- VMoO5F (P1): r²SCAN+rVV10 magnetic moment per atom 0.00 μ_B/atom
- orthorhombic Bi2Zn2Mn3In4Te8 (Pmm2, no. 25): r²SCAN+rVV10 (remark: the magnetic order is undecided) magnetic moment per atom 0.00 μ_B/atom